First-principles data

- amorphous InGaZnO4 with 6.9 OH per nm², surface Ga atom (bonded to 3 O, and to F of the adsorbate; 1.5 Å below the adsorbate-free surface's top heavy atom) beside reacted NF3 (split into FNO (with O from the slab, with no bond to the surface), F (on Ga and Zn) and F (on Ga)), coverage 0.86 per nm²: HSE06 ΔSCF on r²SCAN+rVV10 geometries (remark: its lab check passed, but had no case like this; one small patch, and a learned potential made the glass; the surface is metastable, as it has a lower form; its calibration, in a metal, may not carry over; other products may be lower) Ga 2p3/2 core-level binding energy (CLBE, from the surface's pre-adsorption vacuum level, aligned to one measured peak) 1122.66 eV